| crystal | space group | case | method | volume [Å³/atom] |
|---|---|---|---|---|
| LiN2Ta | R-3m | - | rSCAN | 10.4 |
| ZrNbAs | I4/mmm | -0.8% biaxial strain in the (001) plane | HISS | 17.9 |